| Crystal | Symmetry | Case | Method | Remark | Orientationally averaged effective hole mass (harmonic average) [m_e] |
|---|---|---|---|---|---|
| Mg2NaAlSe4 | I-42m | - | r2SCAN | doubtful | 1.643 |
| Xe | Im-3m | - | PBEsol+D3(BJ)-ATM | doubtful | 1.290 |
| FeSCl7 | P1 | - | rev-vdW-DF2 | doubtful | 2.551 |
| Ba2CeSnO6 | Fm-3m | - | HISS | doubtful | 1.061 |
| ZnZrO3 | I4/mcm | - | PBEsol | doubtful | 1.082 |
| NaAlSe2 | I-42d | with the lattice vectors of AgAlSe2 | PBEsol | - | 1.635 |
| silicon dioxide (SiO2) | P6322 | -2% strain applied along the [1-100] axis | HSE06 | doubtful | 1.608 |
| Cs5AuO2Te | P4/mmm | uniaxial [001] strain of +1.5%, laterally clamped | r2SCAN | doubtful | 1.947 |